Calculations on SbSc4Te3 (P6_3/mmc) with r²SCAN+D4 yield an enthalpy of formation of -1.33 eV atom⁻¹. With r²SCAN, we obtain for BaFNb4O5 (P4/mmm) an enthalpy of formation of -2.67 eV atom⁻¹. With r²SCAN with independent particles and r²SCANh's gap, at long wavelengths, we obtain for K2Sb4O11 (C2/m) (gap: own, wavelength: 589, thickness: 500) an independent-particle refractive index in the long-wavelength limit of 1.74 and an independent-particle birefringence Δn in the long-wavelength limit of 0.033. Calculations on ordered Cu3Ta0.5Nb0.5Se4 (P-4m2) with r²SCAN yield an enthalpy of formation of -0.60 eV atom⁻¹. With HSE, we obtain for Ag2InAlO4 (P-3m1) a calculated minimum direct energy gap of 3.00 eV and a calculated electronic band gap Eg with SOC included of 2.03 eV. Calculations on ErNi2Ge2 (I4/mmm) with r²SCAN, from the Fermi surface yield a mean plasma energy ħω_p of 4.99 eV. With Boltzmann equation in r²SCAN, we obtain for Y4C7 (P21/c) an off-diagonal share of κ_lat at room temperature with the r2SCAN meta-GGA of 6.48 % and a mode-averaged phonon linewidth normalized by frequency at room temperature with the r2SCAN meta-GGA of 1.5 %. With r²SCAN, we obtain for MoGeAs (C2/m) an enthalpy of formation of -0.18 eV atom⁻¹. Calculations on In2Se4Sn (Pnma) (carriers: holes) with HSE06 with spin-orbit coupling where it matters, at 300 K yield a m*_DOS,h (HSE06) of 2.42 m_e. Calculations on HfNb2O7 (Pa-3) with HSE yield a magnetization M of 0.00 μB/atom. Calculations on In3PdSr2 (P3m1) with r²SCAN yield an enthalpy of formation of -0.59 eV atom⁻¹. With r²SCAN, we obtain for malayaite (CaO5SiSn) a calculated bandgap of 4.25 eV.